DFT results

compound; space group; case; method; result
Pt2La3Si4; C2/m; neutral interstitial Si (Si_i), simulation box of 27 atoms; r²SCAN; largest displacement of a host atom 0.851 Å
CuPt4Ni4; I4/mmm; -; EAM (force field); V/N 12 Å³ per atom